Simulation summary

amorphous Ga-Zn oxide (Ga:Zn = 1:5), O atom (bonded to 1 Ga and 3 Zn; to 3 Zn without the defect; 3.78 Å from the defect) at interstitial H (charge -1; as a hydroxyl; nearest metals Zn at 2.4 Å, Zn at 2.5 Å, Zn at 2.6 Å, Zn at 2.6 Å and Zn at 2.8 Å)
functional: LAK on r2SCAN geometries
remark: such values missed their lab check; a learned potential made the glass; it may ionize in a larger cell; metals trap two of the electrons, and in HSE06 such forms are almost never as stable as charge +1; includes a lasting rearrangement of the glass
oxygen-17 quadrupolar coupling C_Q: -2.37 MHz

amorphous Ga-Zn mixed oxide with a molar Ga-to-Zn ratio of 1:1, O atom (bonded to 2 Ga and 1 Zn at 1.81 to 1.94 Å), non-defective cell, melt-quench realization 3
functional: LAK on r2SCAN geometries
remark: such values missed their lab check; a learned potential made the glass
oxygen-17 quadrupolar coupling C_Q: -4.27 MHz

amorphous multicomponent oxide with In, Ga and Zn cations in a mole ratio of 5:1:3, O atom (bonded to 2 In and 1 Zn; to 2 In and 2 Zn without the defect; 2.92 Å from the defect) at an O vacancy (charge 0; the missing O was bonded to 1 In, 1 Ga and 1 Zn; nearest metals Ga at 1.4 Å, Zn at 1.6 Å, In at 2.1 Å, Zn at 3.3 Å and Zn at 3.4 Å)
functional: HSE06 on r2SCAN geometries
remark: such values missed their lab check; a learned potential made the glass
oxygen-17 quadrupolar coupling C_Q: 4.97 MHz

amorphous In-Zn mixed oxide with a molar In-to-Zn ratio of 2:1, O atom (bonded to 3 In and 1 Zn; 2.38 Å from the defect) at an O vacancy holding one H (charge -1; as H on metal; the missing O was bonded to 4 In; nearest metals In at 2.0 Å, In at 2.2 Å, In at 2.3 Å, In at 2.6 Å and Zn at 3.5 Å)
functional: HSE06 on r2SCAN geometries
remark: such values missed their lab check; a learned potential made the glass; it may ionize in a larger cell; metals trap two of the electrons, and in HSE06 such forms are almost never as stable as charge +1
oxygen-17 quadrupolar coupling C_Q: 5.13 MHz

amorphous In-Zn mixed oxide with a molar In-to-Zn ratio of 1:3, O atom (bonded to 2 In and 2 Zn; 3.89 Å from the defect) at an O vacancy holding two H (charge +2; as one H on metal and a hydroxyl; the missing O was bonded to 3 In and 1 Zn; nearest metals Zn at 1.7 Å, In at 2.0 Å, In at 2.6 Å, In at 3.0 Å and In at 3.6 Å)
functional: LAK on r2SCAN geometries
remark: such values missed their lab check; a learned potential made the glass
oxygen-17 quadrupolar coupling C_Q: 1.75 MHz

amorphous multicomponent oxide with In, Ga and Zn cations in a mole ratio of 2:1:2, O atom (bonded to 1 In, 1 Ga and 1 Zn; 3.24 Å from the defect) at interstitial H (charge -1; as H on metal; nearest metals Zn at 1.7 Å, Ga at 2.0 Å, Zn at 2.0 Å, Ga at 3.1 Å and Zn at 3.2 Å)
functional: HSE06 on r2SCAN geometries
remark: such values missed their lab check; a learned potential made the glass; usually not the lowest form at this charge
oxygen-17 quadrupolar coupling C_Q: 5.40 MHz

amorphous In-Ga mixed oxide with a molar In-to-Ga ratio of 2:1, O atom (bonded to 1 In and 2 Ga; to 2 In and 2 Ga without the defect; 3.93 Å from the defect) at interstitial H (charge -1; as a hydroxyl; nearest metals Ga at 2.5 Å, In at 2.6 Å, In at 2.7 Å, Ga at 2.8 Å and In at 3.5 Å)
functional: r2SCAN
remark: such values missed their lab check; a learned potential made the glass; it may ionize in a larger cell; metals trap two of the electrons, and in HSE06 such forms are almost never as stable as charge +1
oxygen-17 quadrupolar coupling C_Q: 4.02 MHz
asymmetry parameter η of the electric field gradient tensor: 0.57

amorphous In-Ga-Zn oxide (In:Ga:Zn = 3:2:1), O atom (bonded to 1 In and 2 Ga; 2.98 Å from the defect) at an O vacancy (charge +2; the missing O was bonded to 1 In, 1 Ga and 1 Zn; nearest metals Ga at 2.1 Å, Zn at 2.1 Å, In at 2.2 Å, Ga at 3.1 Å and Ga at 3.3 Å)
functional: HSE06 on r2SCAN geometries
remark: such values missed their lab check; a learned potential made the glass
oxygen-17 quadrupolar coupling C_Q: 4.63 MHz

amorphous Ga-Zn mixed oxide with a molar Ga-to-Zn ratio of 1:2, O atom (bonded to 2 Ga and 1 Zn at 1.81 to 1.97 Å), non-defective cell, melt-quench realization 3
functional: r2SCAN with semicore states
remark: such values missed their lab check; a learned potential made the glass; the sign means little, as η is near 1
oxygen-17 quadrupolar coupling C_Q: -5.20 MHz

amorphous multicomponent oxide with In, Ga and Zn cations in a mole ratio of 2:3:1, O atom (bonded to 1 In, 2 Ga and 1 Zn at 1.84 to 2.29 Å), non-defective cell, melt-quench realization 8
functional: LAK on r2SCAN geometries
remark: such values missed their lab check; a learned potential made the glass
oxygen-17 quadrupolar coupling C_Q: 3.14 MHz

amorphous multicomponent oxide with In, Ga and Zn cations in a mole ratio of 1:2:1, O atom (bonded to 1 In, 1 Ga and 1 Zn at 1.81 to 2.25 Å), non-defective cell, melt-quench realization 7
functional: LAK on r2SCAN geometries
remark: such values missed their lab check; a learned potential made the glass
oxygen-17 quadrupolar coupling C_Q: 5.39 MHz

amorphous multicomponent oxide with In, Ga and Zn cations in a mole ratio of 5:1:6, O atom (bonded to 2 In and 2 Zn; 3.04 Å from the defect) at an O vacancy holding one H (charge +1; as H on metal; the missing O was bonded to 3 In; nearest metals In at 2.1 Å, In at 2.3 Å, In at 2.5 Å, Zn at 3.4 Å and In at 3.5 Å)
functional: LAK on r2SCAN geometries
remark: such values missed their lab check; a learned potential made the glass; the sign means little, as η is near 1
oxygen-17 quadrupolar coupling C_Q: 2.53 MHz